Q: What does rev-vdW-DF2//r2SCAN+rVV10 give for the reaction O-H* + Ru(tmm)(CO)3 → O-Ru(CO)3(tmm·H)* (Ru(tmm)(CO)3 = tricarbonyl(trimethylenemethane)ruthenium) on monoclinic HfO2(001) (aminated, bridging NH2: 3.8 nm⁻², bridging OH: 3.8 nm⁻²) (1.06 nm² of surface per supercell) (remark: r2SCAN+rVV10 missed its lab check on barriers; a lower path may exist; a lower, reacted state exists; crowded by its periodic images; the slab has a lower form)?
A: The activation barrier relative to the adsorbed state is 2.53 eV.

Q: What does transition-state theory on r2SCAN+rVV10 give for the reaction MoF6 → MoF5* + F* at a full inhibitor layer of butanethiol (bound by BuSH → C4H9S* + ½ H2; 6.1 per nm²) on clean W(110) (supercell area 1.48 nm², p_gas = 10 Pa) (remark: not checked against measurements; each molecule is taken to wait as the bound ion; from a constrained structure, not a true saddle; other bonds change too; the adsorbed precursor is ionized, so this holds only at about one per cell; the inhibitors move aside, over an unknown barrier; the top may be a constrained point on the way into the layer; with estimated vibrations)?
A: The log10 of the net turnover frequency in s⁻¹ at 250 °C, neglecting competing reactions is -6.0, the log10 of the net turnover frequency in s⁻¹ at 400 °C, neglecting competing reactions is -2.2 and the log10 of the net turnover frequency in s⁻¹ at 550 °C, neglecting competing reactions is -1.4.

Task: estimate the transition-state theory on optB88-vdW//r2SCAN+rVV10 result for the reaction [C8H17O3P]H* + Ru(EtCp)2 → [C8H17O3P]Ru(EtCp)* + EtCpH (Ru(EtCp)2 = bis(ethylcyclopentadienyl)ruthenium) at a full inhibitor layer of octylphosphonic acid (bound by OctPO3H2 + OH* → PC8H18O3* + H2O; 4.1 per nm²) on non-crystalline SiO2 with 4.1 surface OH groups per square nanometer (supercell area 1.45 nm², p_gas = 10 Pa) (remark: not checked against measurements; from a constrained structure, not a true saddle; one patch of a glass that a learned potential made; the slab has a lower form; with estimated vibrations).
Answer: Arrhenius activation energy E_a with the adsorbed state as initial state, T = 250 °C 5.40 eV, log10 of the surface reaction rate constant relative to the adsorbed state, k in s⁻¹, T = 250 °C -40.9 and log10 of the reactive sticking probability at 250 °C -52.2

Q: What does transition-state theory on rev-vdW-DF2//r2SCAN+rVV10 give for the reaction [C4H9S]* + WOCl4 → Cl* + [C4H9S]WOCl3* at a full inhibitor layer of butanethiol (bound by BuSH → C4H9S* + ½ H2; 5.6 per nm²), less one molecule per cell, on pristine (100) surface of TiN (supercell area 1.78 nm², p_gas = 10 Pa) (remark: not checked against measurements; from a constrained structure, not a true saddle; other bonds change too; the reference layer relaxed to a lower form; the top may be a constrained point on the way into the layer; with estimated vibrations)?
A: The common logarithm of the rate coefficient for the reverse process (per second) at 400 °C is 5.6.

Task: estimate the r2SCAN+rVV10 result for the reaction Si(OH)(OtBu)3 → Si(OH)(OtBu)2* + OtBu* (Si(OH)(OtBu)3 = tris(tert-butoxy)(hydroxy)silane) at a full inhibitor layer of butanethiol (bound by BuSH → C4H9S* + ½ H2; 5.7 per nm²), less one molecule per cell, on clean Ru(0001) (1.57 nm² of surface per supercell) (remark: not checked against measurements; from a constrained structure, not a true saddle).
Answer: transition-state energy relative to the separated reactants 6.75 eV, activation barrier relative to the adsorbed state 7.48 eV and ΔE‡ shift of the TS level by the inhibitor (inhibited − uninhibited, best site on each) 8.18 eV